r²SCAN gives a Cu_Ru center (next to 6 Pt and 6 Ru) in Ru2Pt in R32 (1 of 16 replaced) a substitution energy of 0.4 eV.
r²SCAN predicts that an O_N center (next to 6 Hf) in Hf3Zr2N5 in C2/m (1 of 15 replaced) (remark: doubtful: it includes the strain energy of another functional's geometry) has a substitution energy of -0.9 eV.
LDA predicts that a Bi_Mn center in MnS in I-4m2 (1 of 16 replaced) (remark: doubtful: it includes the strain energy of another functional's geometry) has a substitution energy of 1.4 eV.
LDA gives S substituting for P (next to 2 Al and 2 Ga) in Ga3Al5P8 in P3m1 (1 in 16) (remark: doubtful: it includes the strain energy of another functional's geometry) a substitution energy of 0.0 eV.
PET-OMAD-S (machine-learned potential) predicts that an In_Mg center (16-fold site) in Mg16ScAl12 in I-43m (1 of 16 replaced) has a substitution energy of 0.0 eV.
rev-vdW-DF2 predicts that Si substituting for C (site 1 of 2) in graphite (C) in P63/mmc (1 in 36) (remark: doubtful) has a substitution energy of 3.9 eV.
GGA-PBEsol predicts that a F_O center in MgO (1 of 16 replaced) has a substitution energy of 2.7 eV.
r²SCAN gives a vanadium substitutional on Mo (site 3 of 3) in TiMoN2 in C2/m (1 of 8 replaced) a substitution energy of -1.2 eV.